Compound & Space group & System & Functional & Result \\
\hline
zircon-type ZrSiO$_4$ & - & (1 0 0) face & band alignment (HSE06, as a correction to r2SCAN+rVV10) & lowest energy barrier for charge injection from rutile-phase TiO$_2$ with the HSE06 hybrid functional 0.67 eV; HSE06 valence band offset E$_v$(rutile TiO$_2$) − E$_v$(material) 0.67 eV; HSE06 conduction band minimum of the most stable surface referenced to the rutile TiO$_2$ CBM 2.43 eV \\
tetragonal WO$_3$ & P4/nmm, #129 & neutral V$_{\mathrm{O}}$ defect, O-rich & r2SCAN & defect formation enthalpy ΔH$_f$ 2.18 eV \\
monoclinic Sr$_4$FeO$_6$ & C2/c, #15 & (0 1 0) face & r2SCAN & VBM depth below vacuum 2.68 eV \\
AgCu3Ga4Se8 & P1 & - & r2SCAN+rVV10 & total magnetic moment per atom 0.00 μB per atom \\
trigonal Sc$_2$IrO$_6$ & P321, #150 & (10$\bar{1}$1) face & r2SCAN & γ$_{surf}$ 1.15 J/m² \\
tetragonal Th$_2$In & I4/mcm, #140 & (1 0 1) face & r2SCAN+rVV10 & workfunction 3.34 eV \\
monoclinic Mg$_4$Mo$_2$O$_9$ & C2/c, #15 & - & r2SCAN & cell volume per atom 10.6 Å³/atom \\
tetragonal AgPd$_3$S$_4$ & P4$_2$/m, #84 & - & r2SCAN+rVV10 & cell volume per atom 18.1 Å³/atom \\
triclinic HoSbO$_4$ & P$\bar{1}$, #2 & - & r2SCAN & cell volume per atom 12.4 Å³/atom \\
tetragonal Cr$_8$Hf$_7$WF$_{48}$ & I4/mmm, #139 & - & r2SCAN+U & calculated density 4.15 g/cc; decomposition energy (negative if stable) 76 meV atom⁻¹ \\
tetragonal Zn$_2$GeO$_4$ & P4$_1$22, #91 & (0 0 1) face, against: GaN & band alignment (HSE06, as a correction to r2SCAN) & HSE06 CBO vs. GaN -0.37 eV; valence-band discontinuity ΔE$_v$ seen by holes from GaN (HSE06 hybrid functional) 0.89 eV; HSE06 limiting barrier height from GaN at the most stable surface -0.37 eV \\
triclinic NiV$_2$O$_6$ & P$\bar{1}$, #2 & element: O, u: V 3 & r2SCAN+U with 3 eV on V & O vacancy formation energy E$_{vac}$ at the surface 0.90 eV \\
orthorhombic GdGa$_4$ & Imma, #74 & - & r2SCAN & cell volume per atom 18.9 Å³/atom \\
hexagonal PtPb & P6$_3$/mmc, #194 & - & r2SCAN with the RPA's correction & RPA-corrected mean E$_{vac}$ for a set of vacancies 1.42 eV \\
AlMoO4 & Cmmm & - & r2SCAN & formation energy from the elements -2.57 eV/atom \\
Ag2HgGeSe2S2 & Pmn21 & (010) surface & r2SCAN & VBM depth below vacuum 5.46 eV \\